Computed values

formula; symmetry; system; theory; density of states within about 0.4 eV of the Fermi level [states/eV per atom]
Re3MoO12; P4/mmm; -; DFT (LDA); 0.203
Zr2Ti3N5; R-3m; V_Ti (q = 0) (site 1 of 2), 40 atoms/cell; DFT (r2SCAN); 0.339